Computed values

DFT (PBE) predicts that PtNiAl2 [P21, #4] (biaxially strained by -0.8% in the (010) plane) (remark: doubtful) has a DOS within ~0.2 eV of E_F of 0.223 states/eV per atom.

HSE06 hybrid DFT gives Hf2ZrSiO8 [Cm] a calculated min. direct gap of 5.415 eV.